Simulation summary

We ran r2SCAN on the (321) surface of Cu3Ru4O12 (Im-3) and found that its γ<sub>surf</sub> is 1.53 J m-2.

When Y<sub>2</sub>RhSi<sub>2</sub> (C2/m, #12) (nonmagnetic calculation) is calculated with r2SCAN+rVV10, the heat of formation is -1.04 eV atom⁻¹.

We ran RPBE on Fe<sub>4</sub>Co (110) (I4/mmm, #139) (remark: on (110), nearest to Fe) and found that its RPBE energy barrier for dissociative chemisorption of H<sub>2</sub>(g) is 0.097 eV.

We ran r2SCAN on neutral V<sub>S</sub> in CuPdS<sub>2</sub> (P4<sub>2</sub>/mmc, #131) (sulfur chemical potential at its upper limit) and found that its E<sub>f</sub> is 2.04 eV.

When HfTe<sub>3</sub> (P2<sub>1</sub>/m, #11) is calculated with vdW-DF3-opt2, the cell volume per atom is 28.6 A^3/atom.

We ran r2SCAN+rVV10 on SrBiVO<sub>5</sub> (P-1, #2) and found that its cell volume per atom is 15.3 A^3/atom.

When Hf<sub>5</sub>NiSb<sub>3</sub> (P6<sub>3</sub>/mcm, #193) is calculated with PBEsol, the crystal density is 12.45 g/cm³, the energy relative to competing phases is -10 meV atom⁻¹ and the DOS at E<sub>F</sub> is 0.62 per eV per atom.

We ran r2SCAN on neutral V<sub>S</sub> in Tl<sub>2</sub>TeS<sub>3</sub> (Pnma, #62) (sulfur chemical potential at its upper limit) and found that its E<sub>f</sub> is 0.69 eV.

When BiSc<sub>3</sub>S<sub>6</sub> (20-1) (P2<sub>1</sub>/m, #11) is calculated with band alignment in G0W0 (on r2SCAN's bands) (remark: about 0.8 eV more on a face of like energy), the G₀W₀ ionisation potential (IP) is 6.51 eV and the VBO relative to Si (G_0W_0, lowest-energy facet, positive for a VBM below that of Si) is 0.58 eV.

We ran r2SCAN on LaNi (Cmcm) and found that its surface energy γ of the lowest-energy face in its most stable termination is 0.59 J m-2 and its work function Φ for the most stable facet and termination is 2.32 eV.

We ran r2SCAN+U on Ba<sub>4</sub>MnTiO<sub>8</sub> (Cmmm, #65) and found that its cell volume per atom is 14.9 A^3/atom.

We ran r2SCAN+rVV10 on TiAs<sub>2</sub>O<sub>7</sub> (C2/c, #15) and found that its magnetization M is 0.00 Bohr magnetons per atom.